First-principles data

Compound, System, Functional, Remark, Mean travel of the anions relative to the cations [Å], Effective charge of an anion over its travel [e]
polar Pca2₁ HfO2 containing Y on 6.25% of cation sites together with compensating O-site vacancies on 1.56% of O sites, "(001) film, 0% biaxial strain, Hf30Y2O63 SQS cell, homogeneous polarization switching via the tetragonal phase", r2SCAN+rVV10, "the tetragonal structure is no minimum here, so the path may pass by others", 0.535, -1.95
polar orthorhombic (Pca21) Hf0.5Zr0.5O2 with Mg on 6.25% of the cation sites and W on 6.25% of the cation sites, "stress-free, one quasi-random Hf14Zr14Mg2W2O64 cell, uniform polarization reversal through the tetragonal structure", r2SCAN+rVV10, the tetragonal structure is distorted, 0.554, -1.98
Li-doped wurtzite ZnO with 4.17% cation substitution and compensating O vacancies on 2.08% of O sites, "zero external stress, single Zn46Li2O47 SQS cell, concerted ferroelectric switching via layered hexagonal geometry", r2SCAN+rVV10, -, 1.242, -1.99
wurtzite GaN with Be on 25% of the cation sites and Si on 25% of the cation sites, "stress-free, one quasi-random Ga24Be12Si12N48 cell, uniform polarization reversal through the layered hexagonal structure", r2SCAN+rVV10, -, 1.220, -2.96
polar Pca2₁ Hf0.5Zr0.5O2 containing Sr on 3.12% of cation sites together with compensating O-site vacancies on 1.56% of O sites, "film orientation (111), biaxial strain -1%, one Zr16Hf15SrO63 SQS, switching path: uniform, via Pbcm, oxygen through the cation planes", r2SCAN+rVV10, -, 0.670, -2.02
polar orthorhombic (Pca21) HfO2 with La on 6.25% of the cation sites and compensating vacancies on 1.56% of the O sites, "(001) film at +1% biaxial strain, one quasi-random Hf30La2O63 cell, uniform polarization reversal with oxygen crossing the cation planes, through Pbcm", r2SCAN+rVV10, -, 0.709, -2.07
polar Pca2₁ Hf0.5Zr0.5O2 containing Ba on 3.12% of cation sites together with compensating O-site vacancies on 1.56% of O sites, "film orientation (001), biaxial strain 0%, one Zr16Hf15BaO63 SQS, switching path: uniform, via Pbcm, oxygen through the cation planes", r2SCAN+rVV10, -, 0.673, -2.04
polar orthorhombic (Pca21) HfO2 with Ag on 6.25% of the cation sites and compensating vacancies on 4.69% of the O sites, "stress-free, one quasi-random Hf30Ag2O61 cell, uniform polarization reversal through the tetragonal structure", r2SCAN+rVV10, "the tetragonal structure is no minimum here, so the path may pass by others", 0.434, -2.00
polar orthorhombic HfO2 (space group Pca2_1) with 6.25% of the cations replaced by Sc and 3.12% of the anions replaced by H, "zero pressure, single Hf30Sc2O62H2 SQS realization, uniform (no nucleation or domain walls) switching through the tetragonal phase", r2SCAN+rVV10, -, 0.564, -1.88
polar Pca2₁ ZrO2 containing In on 6.25% of cation sites together with compensating O-site vacancies on 1.56% of O sites, "ε = -2% (biaxial), (111) film, Zr30In2O63 SQS supercell, uniform P reversal, spacer and polar layers trading places", r2SCAN+rVV10, -, 0.562, -1.97
polar Pca2₁ Hf0.5Zr0.5O2 containing Pr on 6.25% of cation sites together with compensating O-site vacancies on 1.56% of O sites, "zero pressure, single Hf15Zr15Pr2O63 SQS realization, uniform (no nucleation or domain walls) switching through the tetragonal phase", r2SCAN+rVV10, the tetragonal structure is distorted, 0.529, -1.96
"La- and Ta-codoped o-ZrO2 (Pca2₁), La at 6.25% and Ta at 6.25% of the cation sublattice", "(001) film, 0% biaxial strain, Zr28La2Ta2O64 SQS cell, homogeneous polarization switching via the tetragonal phase", r2SCAN+rVV10, -, 0.555, -1.97
"ZrO2, polar orthorhombic Pca21 structure, O sublattice 1.56% vacant with no charge compensation", "(001) film strained 0% biaxially, Zr32O63 model cell, uniform switching in which each polar layer turns spacer and each spacer turns polar", r2SCAN+rVV10, -, 0.581, -2.00
"Sr- and Nb-codoped o-ZrO2 (Pca2₁), Sr at 6.25% and Nb at 12.5% of the cation sublattice", "zero pressure, single Zr26Nb4Sr2O64 SQS realization, uniform (no nucleation or domain walls) switching through the tetragonal phase", r2SCAN+rVV10, the tetragonal structure is distorted, 0.543, -1.98
polar Pca2₁ HfO2 containing Gd on 12.5% of cation sites together with compensating O-site vacancies on 3.12% of O sites, "film orientation (111), biaxial strain 0%, one Hf28Gd4O62 SQS, switching path: uniform, via Pbcm, oxygen through the cation planes", r2SCAN+rVV10, -, 0.756, -2.02
polar orthorhombic (Pca21) Hf0.5Zr0.5O2 with N on 3.12% of the anion sites and compensating vacancies on 1.56% of the O sites, "(001) film at 0% biaxial strain, one quasi-random Hf16Zr16O61N2 cell, uniform polarization reversal with oxygen crossing the cation planes, through Pbcm", r2SCAN+rVV10, -, 0.708, -2.02
polar Pca2₁ ZrO2 containing Ca on 6.25% of cation sites together with compensating O-site vacancies on 3.12% of O sites, "film orientation (001), biaxial strain +2%, one Zr30Ca2O62 SQS, switching path: uniform, via Pbcm, oxygen through the cation planes", r2SCAN+rVV10, the polar phase is strongly distorted, 0.845, -2.01
polar orthorhombic (Pca21) ZrO2 with Mg on 3.12% of the cation sites and Nb on 6.25% of the cation sites, "stress-free, one quasi-random Zr29Nb2MgO64 cell, uniform polarization reversal with the polar and spacer layers swapping roles", r2SCAN+rVV10, -, 0.564, -1.98
"(Mg, Ta)-codoped w-GaN with Mg on 8.33% and Ta on 4.17% of cation sites", "zero external stress, single Ga42Mg4Ta2N48 SQS cell, concerted ferroelectric switching via layered hexagonal geometry", r2SCAN+rVV10, -, 1.268, -2.97
"(Ga, La)-codoped w-AlN with Ga on 8.33% and La on 8.33% of cation sites", "zero external stress, single Al40Ga4La4N48 SQS cell, concerted ferroelectric switching via layered hexagonal geometry", r2SCAN+rVV10, -, 1.206, -2.96
wurtzite AlN with Zn on 8.33% of the cation sites and Zr on 8.33% of the cation sites, "(0001) film at +1% biaxial strain, one quasi-random Al40Zn4Zr4N48 cell, uniform polarization reversal through the layered hexagonal structure", r2SCAN+rVV10, -, 1.101, -3.00
polar orthorhombic (Pca21) HfO2 with Ce on 12.5% of the cation sites, "(111) film at +2% biaxial strain, one quasi-random Hf28Ce4O64 cell, uniform polarization reversal through the tetragonal structure", r2SCAN+rVV10, -, 0.496, -1.92
polar Pca2₁ HfO2 containing Mg on 3.12% of cation sites together with compensating O-site vacancies on 1.56% of O sites, "ε = +2% (biaxial), (001) film, Hf31MgO63 SQS supercell, uniform P reversal, spacer and polar layers trading places", r2SCAN+rVV10, -, 0.509, -1.87
polar orthorhombic Hf0.5Zr0.5O2 (space group Pca2_1) with 6.25% of the cations replaced by Sc and 3.12% of the anions replaced by Cl, "zero stress, single Hf15Zr15Sc2O62Cl2 SQS cell, homogeneous polarization switching with polar and spacer layers interchanged", r2SCAN+rVV10, -, 0.539, -1.90
polar Pca2₁ HfO2 containing In on 6.25% of cation sites together with compensating O-site vacancies on 1.56% of O sites, "film orientation (001), biaxial strain 0%, one Hf30In2O63 SQS, switching path: uniform, via Pbcm, oxygen through the cation planes", r2SCAN+rVV10, -, 0.707, -2.04
polar orthorhombic (Pca21) ZrO2 with Al on 6.25% of the cation sites and Ta on 6.25% of the cation sites, "(001) film at -2% biaxial strain, one quasi-random Zr28Al2Ta2O64 cell, uniform polarization reversal through the tetragonal structure", r2SCAN+rVV10, -, 0.559, -2.05
polar Pca2₁ Hf0.75Zr0.25O2 containing Ga on 12.5% of cation sites together with compensating O-site vacancies on 3.12% of O sites, "stress-free, one Hf21Zr7Ga4O62 SQS, homogeneous ferroelectric reversal, oxygen shifting across the cation planes via the Pbcm phase", r2SCAN+rVV10, includes an atom's hop to another site, 0.809, -2.02